Simulation summary

In experiments on ZnGeAs2 (I-42d), the Debye temperature is 263 K (from elastic constants).
Task: estimate the SevenNet-0 (machine-learned potential) result for ZnGeAs2 (space group P-4m2).
Answer: Debye temperature (elastic) 220.8 K

Task: estimate the SevenNet-l3i5 (machine-learned potential) result for InGaAl4N6 (space group Cm).
Answer: Debye temperature (elastic) 670.1 K

Q: What does DFT (PBEsol) give for NbCo (space group Pm-3m)?
A: The Debye temperature (elastic) is 334.0 K.

Q: What does r2SCAN+rVV10 give for strontium selenite (space group P2_1/m)?
A: The Debye temperature (elastic) is 355.9 K.

Task: estimate the DFT (PBE) result for In4PSb3 (space group Pmm2).
Answer: Debye temperature (elastic) 205.8 K

Q: What does DFT (PBEsol) give for TaNbN2 (space group Pmm2)?
A: The Debye temperature (elastic) is 680.5 K.

Q: What does RPBE give for KTlCl2 (space group P-3m1)?
A: The Debye temperature (elastic) is 137.3 K.

In experiments on CdSnAs2 (I-42d), the Debye temperature is 234 K (from data near 4 K, thermal conductivity).
Q: What does SevenNet-l3i5 (machine-learned potential) give for cadmium tin diarsenide (space group P-4m2)?
A: The Debye temperature (elastic) is 189.6 K.

Q: What does PET-MAD-S 1.6 (machine-learned potential) give for Ga6P2AsSb3 (space group Pm)?
A: The Debye temperature (elastic) is 301.8 K.

In the lab, Ni (Fm-3m) shows a Debye temperature of 440 K (calorimetric, low-temperature limit).
Task: estimate the optB86b-vdW result for Ni (space group Fm-3m).
Answer: Debye temperature (elastic) 495.6 K

Q: What does PET-OMat-S (machine-learned potential) give for GaAl3N2P2 (space group Pm)?
A: The Debye temperature (elastic) is 600.2 K.

Task: estimate the PBE+D3(BJ) result for In3P2As (space group P3m1).
Answer: Debye temperature (elastic) 269.0 K